reaction IrO(Cp)* → IrO* + (Cp)* on Ir(100) / rev-vdW-DF2 (remark: this method missed its lab check; an adsorbate's ring lies on the surface, and has nearly left its metal) / activation barrier from the adsorbed reactant 0.25 eV
the reaction Mo(PF3)6* → Mo(PF3)5* + PF3* on Mo(110) precovered with 6.8 O per nm², 1.75 nm² cell / rev-vdW-DF2 (remark: this method missed its lab check on clean surfaces' barriers) / activation barrier from the adsorbed reactant 1.44 eV / energy of the transition state relative to the gas-phase reactant 0.85 eV
the reaction RhCl(PF3)2* → Rh(PF3)2* + Cl* on Rh(211) precovered with 11.2 B per nm², 1.78 nm² cell / optB88-vdW//rev-vdW-DF2 (remark: the same calculation in rev-vdW-DF2 missed its lab check on clean surfaces' barriers; the surface itself rearranges; a bond is so stretched that an adsorbate may be little more than its pieces; it may split as it lands; only an estimate, as no saddle converged) / activation barrier from the adsorbed reactant 0.23 eV
RuOF4* dissociation to RuOF3* + F* on O/Ru(0001) with 9.8 O atoms/nm², slab cell with a surface area of 1.02 nm² / rev-vdW-DF2 (remark: this method missed its lab check on clean surfaces' barriers; the layer rearranges into a higher form than its reference, and a lower one may exist; the barrier may be too high, as the path starts above the reactants' lowest state; the path may rise further; only an estimate, as no saddle converged) / activation barrier from the adsorbed reactant 0.66 eV
the reaction Ni(EtCp)2* → Ni(cyclo[C(CHCH3)CHCHCHCH])(EtCp)* + H* on Al/Ni-terminated NiAl(110) precovered with 4.9 C2H5 per nm², 1.64 nm² cell / optB88-vdW//rev-vdW-DF2 (remark: the same calculation in rev-vdW-DF2 missed its lab check on clean surfaces' barriers) / activation barrier from the adsorbed reactant 0.84 eV / energy of the transition state relative to the gas-phase reactant -0.34 eV / energy of the transition state less that on the clean surface, both relative to the gas -0.16 eV